Computed values

When Mg at a substitutional site neighboring a H interstitial in diamond (carbon) (Cs geometry, charge q = 0) is calculated with r²SCAN (remark: may depend on the cell's size and k-points), the H–C bond length at the defect is 1.042 angstrom, the Mg–H bond length at the defect is 1.567 angstrom and the net μ_spin is 1 μ_B.